DFT results

A substitutional tellurium impurity at the iron site in Fe₂O₃ (iron(III) oxide) in R-3c (1/16 substitution) was studied in r²SCAN (remark: doubtful), where its near-Fermi-level density of states (DOS, window half-width ≈ 0.4 eV) equals 0.346 states/eV per atom, its electron spin polarization in an energy window around EF equals -97.46 %, its net magnetic moment of the simulation cell (spin only) equals 72 μB and its largest local magnetic moment (spin contribution) equals 4.033 μB.
A substitutional molybdenum impurity at the hafnium site (site 3 of 4) in Hf₇C₂N₅ in I4/mmm (with 7.14% molybdenum) was studied in r²SCAN, where its near-Fermi-level density of states (DOS, window half-width ≈ 0.4 eV) equals 0.274 states/eV per atom.
Hf₃Cu₂Zn₃ in P-62m was studied in HSE, where its near-Fermi-level density of states (DOS, window half-width ≈ 0.4 eV) equals 0.622 states/eV per atom.
Within vdW-DF3-opt1, rock-salt hafnium monocarbide is found to have a near-Fermi-level density of states (DOS, window half-width ≈ 0.4 eV) of 0.141 states/eV per atom.
Within HSE, La₂Pd₄CuGa₃ in P-4m2 is found to have a near-Fermi-level density of states (DOS, window half-width ≈ 0.4 eV) of 0.529 states/eV per atom.
A substitutional tin impurity at the germanium site in orthorhombic copper germanium selenide (1/5 substitution) was studied in r²SCAN, where its near-Fermi-level density of states (DOS, window half-width ≈ 0.4 eV) equals 0.161 states/eV per atom.
Within HSE, a substitutional aluminum impurity at the palladium site (11-fold site) in Fe2P-type palladium silicide (with 8.33% aluminum) is found to have a near-Fermi-level density of states (DOS, window half-width ≈ 0.4 eV) of 0.191 states/eV per atom.
Sc₃ZrSn₂N₂ in P3m1 was studied in r²SCAN, where its near-Fermi-level density of states (DOS, window half-width ≈ 0.4 eV) equals 0.378 states/eV per atom.
A substitutional antimony impurity at the germanium site (site 1 of 2) in Y₈Ge₅Te in I-4 (1/10 substitution) was studied in TM, where its near-Fermi-level density of states (DOS, window half-width ≈ 0.4 eV) equals 0.723 states/eV per atom.
Within r2SCAN+D3(BJ), K₃TiNb₂O₉ in P-3m1 is found to have a near-Fermi-level density of states (DOS, window half-width ≈ 0.4 eV) of 0.368 states/eV per atom.
Within GGA-PBEsol, a neutral W vacancy (next to 4 Ti and 4 W) in TiW in Pmmn (32-atom cell) is found to have a near-Fermi-level density of states (DOS, window half-width ≈ 0.4 eV) of 1.186 states/eV per atom.
Hf₂Si (dihafnium silicide) in P-62m was studied in HSE, where its near-Fermi-level density of states (DOS, window half-width ≈ 0.4 eV) equals 0.351 states/eV per atom, its shear modulus (VRH average) equals 95.13 GPa, its aggregate Young's modulus Y (VRH) equals 234.4 GPa, its elastic stiffness constant C11 equals 278.5 GPa, its elastic stiffness constant C12 equals 79.62 GPa and its elastic stiffness constant C13 equals 97.80 GPa.